Task: estimate the GGA-PBEsol result for the NaCl-type holmium monobismuthide (001) surface (6.3 Å thin film) (remark: doubtful).
Answer: z_max − z_min of the slab's atomic positions 3.533 Å

Q: What does HSE give for MnIrBr6 (C2/c)?
A: The largest local magnetic moment (spin contribution) is 4.120 Bohr magnetons.

Task: estimate the PBE+D3(BJ) result for P substituting for Se (site 1 of 3) in Ge2SSe3 (P3m1) (1 in 12).
Answer: unit-cell parameter a 3.524 Å, lattice constant c 11.89 Å, mean dopant–neighbour distance over the 3 closest atoms 2.429 Å and change in cell volume per atom -1.073 %

Task: estimate the PBE+D3(BJ) result for the monoclinic Li2GaAlO4 (010) surface (C2/m) (4.3 Å thin film).
Answer: valence band maximum below the vacuum level 5.31 eV